Simulation summary

| crystal | case | functional | remark | ⁶⁷Zn C_Q [MHz] |
|---|---|---|---|---|
| low-density amorphous InGaZnO₄ (4.75 g/cm³) | Zn atom (bonded to 4 O; 3.17 Å from the defect) at an O vacancy (charge +2; the missing O was bonded to 1 In and 3 Zn; nearest metals In at 2.0 Å, Zn at 2.0 Å, Zn at 2.3 Å, Zn at 3.1 Å and Zn at 3.2 Å) | HSE06 on r2SCAN geometries | such values missed their lab check; a learned potential made the glass | 35.8 |